DFT results

At the r2SCAN+U+rVV10 level, ScCrBr6 in P-31c shows an electrons per atom (filled shells, Sc 3d) of 1.6, an electrons per atom (filled shells, Cr 3d) of 4.5, a band centre from the valence band top (filled shells, Cr 3d) of -2.05 eV, an electrons per atom (filled shells, Br 4p) of 5.4 and a band centre from the valence band top (filled shells, Br 4p) of -1.66 eV.

According to r2SCAN, TlCu(SeO4)(OH) in P21/m has an elastic constant (C46) of 0.9 GPa.